DFT results

We ran r2SCAN+rVV10 on BaSnF4 in P4/nmm and found that its theoretical excess of a free layer's least direct gap over its band gap is 0.43 eV, its depth of a free layer's highest filled level below the vacuum's is 5.95 eV, its step in the vacuum level across a free layer is 0.00 eV, its theoretical excess of a free layer's band gap over the crystal's is 0.73 eV and its net moment of a free layer is 0 μB per nm².

When Sc₂CF₂ in R-3m, #166 is calculated with r2SCAN+rVV10, the theoretical excess of a free layer's least direct gap over its band gap is 0.44 eV, the depth of a free layer's highest filled level below the vacuum's is 4.99 eV, the step in the vacuum level across a free layer is 0.00 eV, the theoretical excess of a free layer's band gap over the crystal's is 0.07 eV and the net moment of a free layer is 0 μB per nm².

We ran rev-vdW-DF2 on Pb₂TeBr₂ in R-3m, #166 and found that its theoretical excess of a free layer's least direct gap over its band gap is 0.00 eV, its depth of a free layer's highest filled level below the vacuum's is 6.54 eV, its step in the vacuum level across a free layer is 0.00 eV, its theoretical excess of a free layer's band gap over the crystal's is 0.21 eV and its net moment of a free layer is 0 μB per nm².

We ran r2SCAN+D4 on silver(I) iodide in P6₃/mmc, #194 and found that its theoretical excess of a free layer's least direct gap over its band gap is 0.00 eV, its depth of a free layer's highest filled level below the vacuum's is 6.14 eV, its step in the vacuum level across a free layer is 0.00 eV, its theoretical excess of a free layer's band gap over the crystal's is 1.44 eV and its net moment of a free layer is 0 μB per nm².

When BiInTe₃ in R3m, #160 is calculated with r2SCAN+rVV10, the theoretical excess of a free layer's least direct gap over its band gap is 0.21 eV, the depth of a free layer's highest filled level below the vacuum's is 5.32 eV, the step in the vacuum level across a free layer is 0.86 eV, the theoretical excess of a free layer's band gap over the crystal's is 0.11 eV and the net moment of a free layer is 0 μB per nm².

We ran r2SCAN+rVV10 on thallium bismuth selenide in R-3m, #166 and found that its theoretical excess of a free layer's least direct gap over its band gap is 0.36 eV, its depth of a free layer's highest filled level below the vacuum's is 5.29 eV, its step in the vacuum level across a free layer is 1.60 eV, its theoretical excess of a free layer's band gap over the crystal's is 0.88 eV and its net moment of a free layer is 0 μB per nm².

When HfGeTe₄ in Cmc2₁, #36 is calculated with r2SCAN+rVV10, the theoretical excess of a free layer's least direct gap over its band gap is 0.00 eV, the depth of a free layer's highest filled level below the vacuum's is 4.93 eV, the step in the vacuum level across a free layer is 0.00 eV, the theoretical excess of a free layer's band gap over the crystal's is 0.52 eV and the net moment of a free layer is 0 μB per nm².

When SrGe2Br6 in R3 is calculated with rev-vdW-DF2, the theoretical excess of a free layer's least direct gap over its band gap is 0.10 eV, the depth of a free layer's highest filled level below the vacuum's is 6.33 eV, the step in the vacuum level across a free layer is 1.42 eV, the theoretical excess of a free layer's band gap over the crystal's is 0.90 eV and the net moment of a free layer is 0 μB per nm².

We ran optB86b-vdW on LiOH·H2O in Cmc21 and found that its theoretical excess of a free layer's least direct gap over its band gap is 0.00 eV, its depth of a free layer's highest filled level below the vacuum's is 5.73 eV, its step in the vacuum level across a free layer is 0.00 eV, its theoretical excess of a free layer's band gap over the crystal's is -0.88 eV and its net moment of a free layer is 0 μB per nm².

We ran r2SCAN+rVV10 on brucite (magnesium dihydroxide) and found that its theoretical excess of a free layer's least direct gap over its band gap is 0.00 eV, its depth of a free layer's highest filled level below the vacuum's is 4.80 eV, its step in the vacuum level across a free layer is 0.00 eV, its theoretical excess of a free layer's band gap over the crystal's is -1.19 eV and its net moment of a free layer is 0 μB per nm².

When lutetium oxybromide in P4/nmm, #129 is calculated with optB86b-vdW, the theoretical excess of a free layer's least direct gap over its band gap is 0.00 eV, the depth of a free layer's highest filled level below the vacuum's is 7.28 eV, the step in the vacuum level across a free layer is 0.00 eV, the theoretical excess of a free layer's band gap over the crystal's is 0.24 eV and the net moment of a free layer is 0 μB per nm².

When RhSCl in P-3m1, #164 is calculated with r2SCAN+rVV10, the theoretical excess of a free layer's least direct gap over its band gap is 0.32 eV, the depth of a free layer's highest filled level below the vacuum's is 6.39 eV, the step in the vacuum level across a free layer is 0.11 eV, the theoretical excess of a free layer's band gap over the crystal's is 1.14 eV and the net moment of a free layer is 0 μB per nm².

We ran rev-vdW-DF2 on GeNCl in Pca2₁, #29 and found that its theoretical excess of a free layer's least direct gap over its band gap is 0.00 eV, its depth of a free layer's highest filled level below the vacuum's is 7.56 eV, its step in the vacuum level across a free layer is 0.00 eV, its theoretical excess of a free layer's band gap over the crystal's is 0.16 eV and its net moment of a free layer is 0 μB per nm².

We ran rev-vdW-DF2 on GaAsTe in Pmc21 and found that its theoretical excess of a free layer's least direct gap over its band gap is 0.03 eV, its depth of a free layer's highest filled level below the vacuum's is 5.28 eV, its step in the vacuum level across a free layer is 0.00 eV, its theoretical excess of a free layer's band gap over the crystal's is 0.28 eV and its net moment of a free layer is 0 μB per nm².

When thallium oxychloride in Pmmn, #59 is calculated with vdW-DF3-opt2, the theoretical excess of a free layer's least direct gap over its band gap is 0.27 eV, the depth of a free layer's highest filled level below the vacuum's is 7.69 eV, the step in the vacuum level across a free layer is 0.00 eV, the theoretical excess of a free layer's band gap over the crystal's is 0.39 eV and the net moment of a free layer is 0 μB per nm².

We ran r2SCAN+rVV10 on yttrium(III) chloride in C2/m, #12 and found that its theoretical excess of a free layer's least direct gap over its band gap is 0.00 eV, its depth of a free layer's highest filled level below the vacuum's is 8.74 eV, its step in the vacuum level across a free layer is 0.00 eV, its theoretical excess of a free layer's band gap over the crystal's is 0.53 eV and its net moment of a free layer is 0 μB per nm².